DFT results

r2SCAN, initial state alone gives Tl3Nb2Se4 (R3m) (element: Tl) a site-averaged Tl 4f7/2 BE (initial-state approximation) of 117.86 eV and a maximum Tl 4f7/2 BE difference between sites (initial-state estimate) of 0.26 eV.